First-principles data

crystal & space group & case & theory & substitution energy [eV] \\
\hline
Ta$_{2}$NbSi$_{2}$ & P4/mbm & Sc replacing Nb, site fraction 1/6 & SOGGA & -0.28 \\
tungstenite (WS$_{2}$) & P6$_{3}$/mmc & Se replacing S, site fraction 1/16 & BEEF-vdW & 0.53 \\